{"compound": "F penetration TS at TiSi(210) (Si/Ti-terminated)", "system": "axes b < c < a, the most weakly bound atom of an adsorbed layer of 10.3 F atoms/nm² (10 per cell), with the others left on the surface, between its most stable site up to 2.15 Å deep and that 2.15 to 4.3 Å deep", "method": "rev-vdW-DF2", "Δr_max of the host atoms (due to all F in the cell) [Å]": 0.91, "E_strain of the host lattice (whole cell, due to all F atoms) [eV]": 4.33}